DFT results

dissociation of Al(CH3CH(CH2)CH3)F* into AlF* and CH3CH(CH2)CH3* on Al/Ru-terminated RuAl(110) by r²SCAN+rVV10//rev-vdW-DF2 (remark: this method puts whole depositions too far uphill; the slab's lower magnetic state isn't used) => reaction energy at infinite separation of the adsorbed species -0.44 eV
the reaction H2O* → OH* + H* on Rh(111) precovered with 1.9 acac per nm², 1.57 nm² cell, acac: acetylacetonate by rev-vdW-DF2 (remark: not checked against measurements) => reaction energy at infinite separation of the adsorbed species 0.22 eV
elementary step cyclo[C(CH)CCCHCH(O)]* + O* -> cyclo[C(CH)CCCCH(O)]* + OH* on the Ir(100) surface by RPBE//rev-vdW-DF2 (remark: not checked against measurements) => reaction energy at infinite separation of the adsorbed species 0.41 eV